DFT results

r2SCAN+U gives AgCo(SO4)2 (C2/m) (remark: has imaginary modes) a min. phonon freq. (imag. as negative) of -57 1/cm.